Simulation summary

Formula	Case	Theory	Remark	Result
Ruddlesden-Popper Ca4Hf3O10	(001) film at +2% biaxial strain, space group P21/c, the ideal Ruddlesden-Popper cell's axes a ≤ b	PBEsol on r2SCAN+rVV10 geometries	not checked against measurements; the Ruddlesden-Popper cell can't hold tilts that may lower it	average Born effective charge of Ca along the a axis 2.38 e; average Z*_bb(Ca) 2.38 e; mean Born effective charge Z*_cc of Ca 2.47 e; average Born effective charge of Hf along the a axis 5.54 e; average Z*_bb(Hf) 5.54 e; mean Born effective charge Z*_cc of Hf 5.25 e
perovskite CaTiO3:Sr,Zr (4 Sr_Ca + 4 Zr_Ti per 8 f.u.)	SQS, no configurational averaging, zero stress, space group: P1, pseudocubic axes: a ≤ b ≤ c	PBEsol on r2SCAN+rVV10 geometries	not checked against measurements	average Born effective charge of Ca along the a axis 2.55 e; average Z*_bb(Ca) 2.55 e; mean Born effective charge Z*_cc of Ca 2.44 e; average Born effective charge of Sr along the a axis 2.46 e; average Z*_bb(Sr) 2.49 e; mean Born effective charge Z*_cc of Sr 2.64 e
rock-salt CaO with 1 Zn for Ca in 16 formula units	stress-free, space group I4mm, pseudocubic axes a ≤ b ≤ c	PBEsol on r2SCAN+rVV10 geometries	not checked against measurements; functionals give different space groups	average Born effective charge of Ca along the a axis 2.37 e; average Z*_bb(Ca) 2.37 e; mean Born effective charge Z*_cc of Ca 2.37 e; average Born effective charge of Zn along the a axis 2.35 e; average Z*_bb(Zn) 2.35 e; mean Born effective charge Z*_cc of Zn 2.35 e